Calculated properties

TaNb2VN4 (P-6m2) was studied in EV93, where its density of states within about 0.2 eV of the Fermi level equals 0.130 states/eV per atom.